Mn/Ru(10-10) (single adatom) | transition-state theory on RPBE with PBEsol's prefactor (remark: the same calculation in r2SCAN+rVV10 missed its lab check on barriers; the slab's magnetism may be an artefact) | k_hop,2 per path, second-easiest direction (T = 25 °C) 0.044 s⁻¹ | k_hop,2 per path, second-easiest direction (T = 100 °C) 26 s⁻¹ | k_hop,2 per path, second-easiest direction (T = 250 °C) 37000 s⁻¹ | k_hop,2 per path, second-easiest direction (T = 400 °C) 2.1e+06 s⁻¹
S/W(100) (single adatom) | transition-state theory on r2SCAN+rVV10 (remark: this method missed its lab check on barriers; the slab's magnetism may be an artefact) | k_hop,2 per path, second-easiest direction (T = 25 °C) 0.025 s⁻¹ | k_hop,2 per path, second-easiest direction (T = 100 °C) 19 s⁻¹ | k_hop,2 per path, second-easiest direction (T = 250 °C) 36000 s⁻¹ | k_hop,2 per path, second-easiest direction (T = 400 °C) 2.4e+06 s⁻¹
a single Sb adatom on Si(100)-(2×1), with one H on each dimer atom | transition-state theory on rev-vdW-DF2 with r2SCAN+rVV10's prefactor (remark: the same calculation in r2SCAN+rVV10 missed its lab check on barriers) | k_hop,2 per path, second-easiest direction (T = 25 °C) 1.1e-18 s⁻¹ | k_hop,2 per path, second-easiest direction (T = 100 °C) 1.6e-12 s⁻¹ | k_hop,2 per path, second-easiest direction (T = 250 °C) 1.5e-05 s⁻¹ | k_hop,2 per path, second-easiest direction (T = 400 °C) 0.12 s⁻¹